Calculated properties

compound  symmetry  system  functional  remark  result
trigonal RhPd2  P-3m1, #164  -  r2SCAN+SOC  -  average DOS within approximately ±0.4 eV of the Fermi level 1.627 states/eV per atom
tetragonal CuSe (copper(II) selenide)  P4/nmm, #129  -  optB88-vdW  -  average DOS within approximately ±0.4 eV of the Fermi level 0.673 states/eV per atom
rhombohedral SnGe  R-3m, #166  -  GGA-PBE  -  average DOS within approximately ±0.4 eV of the Fermi level 0.068 states/eV per atom
orthorhombic VNbO4  Imm2, #44  substitutional F on the O site (next to 1 Nb and 2 V), doped with 25% fluorine  GGA-PBE  doubtful: the average over energy may be far from the value at the Fermi level itself, and can even change the other way  average DOS within approximately ±0.4 eV of the Fermi level 0.263 states/eV per atom; spin polarisation of the electronic states near the Fermi level 32.69 %
WMoC  P21212  neutral W vacancy, 24-atom cell  GGA-PBEsol  -  average DOS within approximately ±0.4 eV of the Fermi level 0.498 states/eV per atom
orthorhombic NbW3Se8  Pmm2, #25  neutral vacant Se site (site 4 of 4), 24 atoms/cell  rev-vdW-DF2  -  average DOS within approximately ±0.4 eV of the Fermi level 0.209 states/eV per atom
trigonal Hf3Ta2S6Se4  P3m1, #156  substitutional As on the Se site (site 4 of 4), 1 of 12 replaced  rev-vdW-DF2  -  average DOS within approximately ±0.4 eV of the Fermi level 0.338 states/eV per atom
Ag3Sb  Pmmn  Si substituting for Sb, under +2% of biaxial strain in the (010) plane, 12.5% Si  GGA-PBEsol  -  average DOS within approximately ±0.4 eV of the Fermi level 0.259 states/eV per atom
monoclinic CdSnTe2  P2/m, #10  -  GGA-PBE  doubtful  average DOS within approximately ±0.4 eV of the Fermi level 0.225 states/eV per atom
orthorhombic CoNiSi  Pnma, #62  -  LDA  -  average DOS within approximately ±0.4 eV of the Fermi level 0.724 states/eV per atom
cubic LuGa3  Pm-3m, #221  neutral Ga self-interstitial, 32 atoms/cell  r²SCAN  doubtful  average DOS within approximately ±0.4 eV of the Fermi level 0.308 states/eV per atom
rhombohedral NbSiC2  R3m, #160  substitutional Bi on the Si site, 1 of 7 replaced  GGA-PBEsol  -  average DOS within approximately ±0.4 eV of the Fermi level 0.385 states/eV per atom
trigonal In2PSb  P3m1, #156  substitutional Hg on the In site (next to 1 P and 3 Sb), 1 of 18 replaced  GGA-PBEsol  -  average DOS within approximately ±0.4 eV of the Fermi level 0.113 states/eV per atom
hexagonal ScCd3  P6_3/mmc, #194  substitutional Zr on the Sc site, 1 of 6 replaced  optB88-vdW  -  average DOS within approximately ±0.4 eV of the Fermi level 0.605 states/eV per atom
cubic ZnNiCr4Se8  F-43m, #216  -  RPBE  doubtful  average DOS within approximately ±0.4 eV of the Fermi level 0.394 states/eV per atom; spin polarisation of the electronic states near the Fermi level 77.13 %; maximum atom-resolved spin moment 2.787 μB
Ba5Al5Pb  P-6m2  neutral Pb interstitial, 33-atom cell  MS2  -  average DOS within approximately ±0.4 eV of the Fermi level 0.417 states/eV per atom